DFT results

| compound | symmetry | system | functional | remark | result |
|---|---|---|---|---|---|
| Ge2Si3 | R-3m | (11-20)-plane biaxial strain: +1.5% | LDA | - | E(ε) − E(0) 5.633 meV per atom; mean in-plane stress σ∥ (positive = tensile) 2.891 GPa |
| Cu2O | Pn-3m | (111)-plane biaxial strain: +1% | r2SCAN | doubtful: it includes the strain energy of another functional's geometry | E(ε) − E(0) 1.155 meV per atom |